DFT results

Compound	Space group	System	Method	Remark	Np↑ − Np↓ in the atom's PAW sphere [electrons]
monoclinic ZrO2	-	Al_Zr–C_O pair, charge 0, spin 1/2, on the O site with 3 Zr at a mean 2.09 Å, about C1 symmetry, nucleus: O with 4 Zr at 2.12 to 2.37 Å, 2.84 Å from the atom with the most spin	DFT-HSE06	this charge is never the stable one	0.011
α-GaN	-	Ru_Ga center, charge +2, spin 1/2, about Cs symmetry, nucleus: N with 1 Ru at 1.88 Å and 3 Ga at 2.02 to 2.07 Å, 1.88 Å from the atom with the most spin	DFT-HSE06	-	0.036
tetragonal SrTiO3	I4/mcm	Hg on Ti's site, charge -1, spin 1/2, about C1 symmetry, nucleus: O with 1 Ti at 1.87 Å, 1 Hg at 2.12 Å and 3 Sr at 2.54 to 3.04 Å, 2.12 Å from the atom with the most spin, mean of 2 alike	DFT-HSE06	this charge is never the stable one; some of the distortion may be the host's own	0.130
monoclinic HfO2	-	Y_Hf–Zr_Hf pair, charge 0, spin 1/2, about C1 symmetry, nucleus: O with 3 Hf at 2.04 to 2.16 Å, 2.74 Å from the atom with the most spin	DFT-HSE06	-	0.056